Computed values

According to r2SCAN+rVV10, V7S15 [P-1] has a bulk modulus of 48 GPa.

According to r2SCAN+D4, La6(NH2)2As5 [C2/m] has a density of 5.41 g/cm³, an energy above competing phases of 58 meV/atom and a states at Fermi level of 0.21 per eV per atom.